DFT results

compound & case & theory & remark & result \\
\hline
N2O(ads) on Rh(111) precovered with cyclopentadienyl (Cp) groups at 1.9 per nm² & surface cell area 1.57 nm² & rev-vdW-DF2 & - & net atoms-in-molecules (AIM) charge of the adsorbate -0.75 e; work function change upon adsorption, ΔΦ 0.31 eV; highest harmonic vibrational frequency of the adsorbate 1519 cm-1 \\
a-In–Ga–Zn–O with cation ratio In:Ga:Zn = 3:1:1 & metal atom (of those within 4 Å) whose 1s level changes most at an O vacancy (charge +2) & HSE06 on r²SCAN geometries & such values missed their lab check, which had only other elements; a learned potential made the glass; some sites aren't minima in HSE06; some sites include a lasting rearrangement of the glass & unsigned ¹¹⁵In QCC (C_Q), avg. of 23 In sites 310 MHz; minimum magnitude of the ¹¹⁵In quadrupolar coupling constant C_Q over 23 In sites 124 MHz; maximum magnitude of the ¹¹⁵In quadrupolar coupling constant C_Q over 23 In sites 677 MHz; 1σ spread in the magnitude of C_Q(¹¹⁵In) across 23 In sites 126 MHz; mean absolute nuclear quadrupole coupling constant C_Q of indium-115 across the 8 sites with 4 bonded oxygen neighbours 371 MHz; mean absolute nuclear quadrupole coupling constant C_Q of indium-115 across the 14 sites with 5 bonded oxygen neighbours 285 MHz \\
the reaction TiCpCl3* → TiCpCl2* + Cl* on Al-terminated Al3Ti(110) precovered with 17.1 H per nm² & 1.4 nm² cell & harmonic transition-state theory on optB88-vdW//rev-vdW-DF2 & the same calculation in rev-vdW-DF2 missed its lab check on clean surfaces' barriers; the layer rearranges into a higher form than its reference, and a lower one may exist; the search may have missed a lower arrangement of the layer; any barrier to entering the layer is left out; may be too fast, as any rise to the separated fragments isn't counted & log10 of the reactive sticking coefficient at 300 °C, neglecting site blocking by the layer 0.0 \\
bare p(2×2) buckled-dimer (100) surface of germanium modified by adding 3.1 chlorine atoms per square nanometer & recoil ejection of GeCl from the surface, single trajectory, recoil energy 6.1 eV, whole GeCl group kicked along the outward surface normal, 3 Ge–Ge bonds to the surface, group's Ge atom 2.03 Å below the topmost atom, 1.28 nm² cell, 0 K & r²SCAN molecular dynamics & - & maximum substrate atom displacement at the moment of GeCl escape 1.67 Å \\